FeAl6Ge2 [P-62m], (10-10) surface, 5.8 Å film by PBEsol+DMFT -> computed band gap 0.00 eV
Cd3Zn4Te7 [R3m], neutral Cd vacancy (site 3 of 3), 42-atom cell by HSE06 -> computed gap between filled and empty levels 0.000 eV
Mo3NbC2N2 [P-6m2] by r²SCAN -> lattice constant a 2.908 Å, lattice constant c 11.37 Å
RhNb, film with its surfaces parallel to the (001) planes, ≈11-Å-thick layer by BLYP -> work function 3.98 eV
CoRhZr4 [I422], neutral B_{i}, 24-atom host supercell, chemical potentials taken from the elemental phases by SOGGA (remark: doubtful: it includes the strain energy of another functional's geometry) -> formation energy -0.30 eV
Al4Ta2Zr [I4/mmm], (101)-oriented surface, slab thickness = 8.4 Å by r2SCAN+SOC -> density of states within about 0.2 eV of the Fermi level 0.635 states/eV per atom
AlB2-type ZrB2 [P6/mmm] by PBEsol -> lattice constant a 3.154 Å, lattice constant c 3.508 Å [observed: a = 3.2, c = 3.5 Å (hexagonal)]
CoMo2W2 [Cm] by r²SCAN -> formation energy 0.17 eV per atom
In2AgAu7Sb2 [I4/mmm], P_{Sb}, 1 in every 4 substituted by r²SCAN -> density of states within about 0.4 eV of the Fermi level 0.379 states/eV per atom
AgCu3Pt8 [P-4m2] by HSE06 (remark: doubtful) -> density of states within about 0.4 eV of the Fermi level 0.263 states/eV per atom
ordered Zr0.75Ti0.25N [I4/mmm], (100)-oriented surface, slab thickness = 6.7 Å by r2SCAN+SOC -> work function 2.21 eV
TiNa2GeO5 [P4/nmm], neutral H_{i}, 36 atoms per supercell by mTASK -> net spin moment of the cell 1 μB
Ga2InSb3 [P3m1], Si_{Sb} (site 3 of 6), 1 in every 18 substituted by r2SCAN+D3(BJ)-ATM -> computed gap between filled and empty levels 0.000 eV
BiCuSr [Cmcm] by HSE06 -> volume 27.9 Å³ per atom
Al2Mo [Cmcm] by HISS -> computed band gap 0.00 eV [observed: Al2Mo (phase not stated): band gap 0 eV (metallic, no gap)]
NbTaTi2N4 [I4/mmm], (100)-oriented surface, slab thickness = 8.6 Å by HSEsol (remark: doubtful: it includes the strain energy of another functional's geometry) -> surface energy 1.55 J/m²